Calculated properties

Task: estimate the r2SCAN result for rhombohedral UPa3Ce4N8 in R-3m.
Answer: 5f-projected electron count per Pa site in the occupied bands 1.5, occupied Pa 5f band centre relative to E_F -2.25 eV, 6d-projected electron count per U site in the occupied bands 1.9, occupied U 6d band centre relative to E_F -3.76 eV, 5f-projected electron count per U site in the occupied bands 2.6 and occupied U 5f band centre relative to E_F -1.70 eV

Q: What does r2SCAN+U give for monoclinic NpSc2CuO8 in C2/m (remark: Its Cu is formally divalent, but has no moment here. Opposed spins weren't tried, and may lie lower and have a far wider gap, so this state and its values may be false)?
A: The 5f-projected electron count per Np site in the occupied bands is 3.5, the normalized first moment of the occupied Np 5f projected density of states about the VBM is -2.61 eV, the 2p-projected electron count per O site in the occupied bands is 4.7 and the normalized first moment of the occupied O 2p projected density of states about the VBM is -2.58 eV.

Task: estimate the r2SCAN+rVV10 result for orthorhombic UAuPb2S5 in Cmc21.
Answer: 6s-projected electron count per Pb site in the occupied bands 1.9, normalized first moment of the occupied Pb 6s projected density of states about the VBM -7.40 eV, 6p-projected electron count per Pb site in the occupied bands 1.5, 5d-projected electron count per Au site in the occupied bands 9.5, normalized first moment of the occupied Au 5d projected density of states about the VBM -3.59 eV and 6d-projected electron count per U site in the occupied bands 2.7

Q: What does r2SCAN+rVV10 give for CsAg2Br2Cl in Cmcm?
A: The 5p-projected electron count per Cs site in the occupied bands is 6.0, the normalized first moment of the occupied Cs 5p projected density of states about the VBM is -7.07 eV, the 4d-projected electron count per Ag site in the occupied bands is 9.9, the normalized first moment of the occupied Ag 4d projected density of states about the VBM is -2.17 eV, the 4p-projected electron count per Br site in the occupied bands is 5.6 and the normalized first moment of the occupied Br 4p projected density of states about the VBM is -1.69 eV.

Q: What does r2SCAN give for rhombohedral SnPtRh2Sc4 in R-3m?
A: The 5s-projected electron count per Sn site in the occupied bands is 1.4, the occupied Sn 5s band centre relative to E_F is -8.21 eV, the 5p-projected electron count per Sn site in the occupied bands is 3.2 and the occupied Sn 5p band centre relative to E_F is -3.11 eV.

Task: estimate the r2SCAN+U result for cubic LaTiO3 in Pm-3m.
Answer: 2p-projected electron count per O site in the occupied bands 4.9 and occupied O 2p band centre relative to E_F -6.22 eV

Q: What does r2SCAN give for Ba3Pd4In2 in C2/m?
A: The 5p-projected electron count per In site in the occupied bands is 2.4 and the occupied In 5p band centre relative to E_F is -2.19 eV.

Task: estimate the r2SCAN result for monoclinic Ti6CO2N3 in C2/m.
Answer: 2p-projected electron count per N site in the occupied bands 4.2 and occupied N 2p band centre relative to E_F -5.86 eV

Task: estimate the r2SCAN+rVV10 result for monoclinic NpPbCs2S4 in P2/m.
Answer: 5f-projected electron count per Np site in the occupied bands 3.9, normalized first moment of the occupied Np 5f projected density of states about the VBM -0.90 eV, 3p-projected electron count per S site in the occupied bands 4.8 and normalized first moment of the occupied S 3p projected density of states about the VBM -2.05 eV

Task: estimate the r2SCAN+rVV10 result for triclinic C31H34Co3O6P3 in P1.
Answer: 3p-projected electron count per P site in the occupied bands 2.5, normalized first moment of the occupied P 3p projected density of states about the VBM -4.45 eV, 2p-projected electron count per O site in the occupied bands 4.5 and normalized first moment of the occupied O 2p projected density of states about the VBM -6.35 eV

Q: What does r2SCAN give for rhombohedral BiBO3 in R3m?
A: The 2p-projected electron count per O site in the occupied bands is 5.0 and the normalized first moment of the occupied O 2p projected density of states about the VBM is -2.97 eV.

Q: What does r2SCAN give for orthorhombic Zr4C2Sb in Cmcm?
A: The 5p-projected electron count per Sb site in the occupied bands is 3.6 and the occupied Sb 5p band centre relative to E_F is -3.72 eV.

Task: estimate the r2SCAN+rVV10 result for C13H17BrClNO2 in P21.
Answer: 2p-projected electron count per C site in the occupied bands 2.8, normalized first moment of the occupied C 2p projected density of states about the VBM -4.64 eV, 1s-projected electron count per H site in the occupied bands 0.7, normalized first moment of the occupied H 1s projected density of states about the VBM -4.87 eV, 2p-projected electron count per O site in the occupied bands 4.4 and normalized first moment of the occupied O 2p projected density of states about the VBM -3.37 eV

Q: What does r2SCAN give for LaSnS3 in Pnma?
A: The 5d-projected electron count per La site in the occupied bands is 1.7, the 4f-projected electron count per La site in the occupied bands is 0.2, the occupied La 4f band centre relative to E_F is -2.81 eV, the 5s-projected electron count per Sn site in the occupied bands is 1.5, the occupied Sn 5s band centre relative to E_F is -6.81 eV and the 5p-projected electron count per Sn site in the occupied bands is 1.8.

Q: What does r2SCAN give for monoclinic Nb4Sc2Si3C3 in C2/c?
A: The 3d-projected electron count per Sc site in the occupied bands is 1.9, the occupied Sc 3d band centre relative to E_F is -2.58 eV, the 4d-projected electron count per Nb site in the occupied bands is 4.1, the occupied Nb 4d band centre relative to E_F is -3.42 eV, the 3p-projected electron count per Si site in the occupied bands is 2.8 and the occupied Si 3p band centre relative to E_F is -3.30 eV.

Q: What does r2SCAN+rVV10 give for monoclinic HfAu2Br6 in C2/c?
A: The 5d-projected electron count per Au site in the occupied bands is 9.7, the normalized first moment of the occupied Au 5d projected density of states about the VBM is -2.41 eV, the 5d-projected electron count per Hf site in the occupied bands is 2.5, the 4p-projected electron count per Br site in the occupied bands is 5.3 and the normalized first moment of the occupied Br 4p projected density of states about the VBM is -3.02 eV.

Q: What does r2SCAN give for orthorhombic Al3Ni2La5 in Cmcm?
A: The 3p-projected electron count per Al site in the occupied bands is 2.2 and the occupied Al 3p band centre relative to E_F is -1.64 eV.

Task: estimate the r2SCAN result for Ag8Zn3Al2 in C2/m.
Answer: 4d-projected electron count per Ag site in the occupied bands 9.8, occupied Ag 4d band centre relative to E_F -5.07 eV, 3d-projected electron count per Zn site in the occupied bands 10, occupied Zn 3d band centre relative to E_F -7.68 eV, 3p-projected electron count per Al site in the occupied bands 3.0 and occupied Al 3p band centre relative to E_F -3.17 eV

Task: estimate the r2SCAN result for BaSrIn2Sn2 in P63/mmc.
Answer: 5s-projected electron count per Sn site in the occupied bands 1.5, occupied Sn 5s band centre relative to E_F -7.64 eV, 5p-projected electron count per Sn site in the occupied bands 3.3 and occupied Sn 5p band centre relative to E_F -2.44 eV

Task: estimate the r2SCAN+rVV10 result for monoclinic C6H5N3OS in P21.
Answer: 2p-projected electron count per C site in the occupied bands 2.6, normalized first moment of the occupied C 2p projected density of states about the VBM -5.44 eV, 1s-projected electron count per H site in the occupied bands 0.7, normalized first moment of the occupied H 1s projected density of states about the VBM -5.59 eV, 2p-projected electron count per O site in the occupied bands 4.6 and normalized first moment of the occupied O 2p projected density of states about the VBM -2.77 eV

Task: estimate the r2SCAN+rVV10 result for orthorhombic MnZnCdTe3 in Imm2.
Answer: 4d-projected electron count per Cd site in the occupied bands 10, normalized first moment of the occupied Cd 4d projected density of states about the VBM -8.25 eV, 3d-projected electron count per Zn site in the occupied bands 10, normalized first moment of the occupied Zn 3d projected density of states about the VBM -6.69 eV, 3d-projected electron count per Mn site in the occupied bands 5.4 and normalized first moment of the occupied Mn 3d projected density of states about the VBM -2.81 eV

Q: What does r2SCAN give for orthorhombic Rh5NiMg6 in Immm?
A: The 3d-projected electron count per Ni site in the occupied bands is 9.1, the occupied Ni 3d band centre relative to E_F is -1.18 eV, the 4d-projected electron count per Rh site in the occupied bands is 8.9 and the occupied Rh 4d band centre relative to E_F is -1.80 eV.

Q: What does r2SCAN give for orthorhombic FeZrGe3 in Pbcm?
A: The 4p-projected electron count per Ge site in the occupied bands is 2.8 and the occupied Ge 4p band centre relative to E_F is -3.32 eV.

Task: estimate the r2SCAN result for tetragonal PtPd2Co in P4mm.
Answer: 3d-projected electron count per Co site in the occupied bands 7.6, occupied Co 3d band centre relative to E_F -2.85 eV, 4d-projected electron count per Pd site in the occupied bands 9.3, occupied Pd 4d band centre relative to E_F -2.75 eV, 5d-projected electron count per Pt site in the occupied bands 9.0 and occupied Pt 5d band centre relative to E_F -3.48 eV

Task: estimate the r2SCAN+rVV10 result for massicot (PbO).
Answer: 6s-projected electron count per Pb site in the occupied bands 1.7, normalized first moment of the occupied Pb 6s projected density of states about the VBM -5.76 eV, 6p-projected electron count per Pb site in the occupied bands 1.2, normalized first moment of the occupied Pb 6p projected density of states about the VBM -2.37 eV, 2p-projected electron count per O site in the occupied bands 4.9 and normalized first moment of the occupied O 2p projected density of states about the VBM -2.08 eV

Q: What does r2SCAN give for orthorhombic Cu3Zr3Hf2 in Immm?
A: The 5d-projected electron count per Hf site in the occupied bands is 3.1, the occupied Hf 5d band centre relative to E_F is -1.85 eV, the 4d-projected electron count per Zr site in the occupied bands is 3.2, the occupied Zr 4d band centre relative to E_F is -1.88 eV, the 3d-projected electron count per Cu site in the occupied bands is 9.6 and the occupied Cu 3d band centre relative to E_F is -3.38 eV.

Task: estimate the r2SCAN result for tetragonal Pt9Ni2Mo in P4/mmm.
Answer: 4d-projected electron count per Mo site in the occupied bands 5.1, occupied Mo 4d band centre relative to E_F -3.57 eV, 3d-projected electron count per Ni site in the occupied bands 8.6, occupied Ni 3d band centre relative to E_F -2.33 eV, 5d-projected electron count per Pt site in the occupied bands 8.9 and occupied Pt 5d band centre relative to E_F -3.74 eV

Task: estimate the r2SCAN+U result for triclinic IrMnCuO6 in P-1.
Answer: 3d-projected electron count per Cu site in the occupied bands 9.2, normalized first moment of the occupied Cu 3d projected density of states about the VBM -3.72 eV, 3d-projected electron count per Mn site in the occupied bands 4.8, normalized first moment of the occupied Mn 3d projected density of states about the VBM -4.45 eV, 5d-projected electron count per Ir site in the occupied bands 6.1 and normalized first moment of the occupied Ir 5d projected density of states about the VBM -4.96 eV

Q: What does r2SCAN give for hexagonal AgMgGd in P-62m?
A: The 5d-projected electron count per Gd site in the occupied bands is 2.4, the occupied Gd 5d band centre relative to E_F is -1.60 eV, the 4f-projected electron count per Gd site in the occupied bands is 7.0, the occupied Gd 4f band centre relative to E_F is -5.86 eV, the 4d-projected electron count per Ag site in the occupied bands is 9.8 and the occupied Ag 4d band centre relative to E_F is -5.31 eV.

Task: estimate the r2SCAN result for NdAgAs2 in Pnma.
Answer: 5d-projected electron count per Nd site in the occupied bands 2.1, 4d-projected electron count per Ag site in the occupied bands 9.8, occupied Ag 4d band centre relative to E_F -4.72 eV, 4s-projected electron count per As site in the occupied bands 1.6, occupied As 4s band centre relative to E_F -10.74 eV and 4p-projected electron count per As site in the occupied bands 3.7

Q: What does r2SCAN give for tetragonal Co4UB4 in P42/nmc?
A: The 2p-projected electron count per B site in the occupied bands is 2.5 and the occupied B 2p band centre relative to E_F is -4.62 eV.

Q: What does r2SCAN give for UMn4Al8 in I4/mmm?
A: The 6d-projected electron count per U site in the occupied bands is 3.2, the occupied U 6d band centre relative to E_F is -2.69 eV, the 5f-projected electron count per U site in the occupied bands is 2.9, the occupied U 5f band centre relative to E_F is -0.57 eV, the 3d-projected electron count per Mn site in the occupied bands is 5.8 and the occupied Mn 3d band centre relative to E_F is -2.28 eV.